According to DFT (r2SCAN), a Ga atom (bonded to 5 O; 2.61 Å from the defect) at interstitial H (charge +1; as a hydroxyl; nearest metals Zn at 2.4 Å, Ga at 2.6 Å, Ga at 2.6 Å, In at 3.1 Å and Zn at 3.2 Å) in amorphous InGaZnO4 of low density (5.53 g/cm³) (remark: such values missed their lab check; a learned potential made the glass) has a C_Q(⁷¹Ga) of 16.8 MHz and an electric field gradient asymmetry parameter of 0.80.
According to DFT (r2SCAN), a Ga atom (bonded to 5 O; 3.21 Å from the defect) at an O vacancy (charge +2; the missing O was bonded to 3 Ga; nearest metals Ga at 1.8 Å, Ga at 2.2 Å, Ga at 2.4 Å, Ga at 2.4 Å and Ga at 3.2 Å) in amorphous form of Ga2O3 (remark: such values missed their lab check; a learned potential made the glass; includes a lasting rearrangement of the glass) has a C_Q(⁷¹Ga) of 17.2 MHz and an electric field gradient asymmetry parameter of 0.44.
At the r2SCAN with semicore states level, a Ga atom (bonded to 4 O at 1.80 to 1.88 Å) (the lower in coupling of 2 such) in a-InGaZnO (In:Ga:Zn = 1:3:2) (pristine, quenched model 4) (remark: such values missed their lab check; a learned potential made the glass) shows a C_Q(⁷¹Ga) of -12.3 MHz.
According to DFT (r2SCAN), a Ga atom (bonded to 5 O; to 4 O without the defect; 2.88 Å from the defect) at interstitial H (charge -1; as a hydroxyl; nearest metals Ga at 2.3 Å, Ga at 2.4 Å, Ga at 2.4 Å, Ga at 2.9 Å and Ga at 3.0 Å) in amorphous Ga-Zn-O with Ga:Zn = 5:1 (remark: such values missed their lab check; a learned potential made the glass; metals trap two of the electrons, and in HSE06 such forms are almost never as stable as charge +1) has a C_Q(⁷¹Ga) of -8.7 MHz and an electric field gradient asymmetry parameter of 0.87.
At the LAK on r2SCAN geometries level, a Ga atom (bonded to 5 O; 3.13 Å from the defect) at interstitial H (charge -1; as H on metal; nearest metals Ga at 1.5 Å, Ga at 2.8 Å, Ga at 3.1 Å, Ga at 3.3 Å and In at 3.4 Å) in amorphous In-Ga oxide (In:Ga = 1:5) (remark: such values missed their lab check; a learned potential made the glass; usually not the lowest form at this charge) shows a C_Q(⁷¹Ga) of 13.1 MHz.
According to DFT (r2SCAN), a Ga atom (bonded to 5 O at 1.87 to 2.02 Å) in amorphous In-Ga oxide (In:Ga = 3:1) (defect-free, quenched sample 1) (remark: such values missed their lab check; a learned potential made the glass) has a C_Q(⁷¹Ga) of 16.4 MHz and an electric field gradient asymmetry parameter of 0.73.
At the LAK on r2SCAN geometries level, a Ga atom (bonded to 4 O; 3.93 Å from the defect) at an O vacancy (charge +2; the missing O was bonded to 4 In; nearest metals In at 2.1 Å, In at 2.2 Å, In at 2.6 Å, In at 2.9 Å and In at 3.5 Å) in amorphous In-Ga-Zn oxide (In:Ga:Zn = 2:1:1) (remark: such values missed their lab check; a learned potential made the glass) shows a C_Q(⁷¹Ga) of -6.4 MHz.